ordered Cd0.5Hg0.5S0.25Te0.75 (space group Pmm2, #25), neutral Hg vacancy defect (next to 4 Te), 32-atom cell; PBEsol+D3(BJ); calculated HOMO-LUMO energy gap ΔEHL: 0.000 eV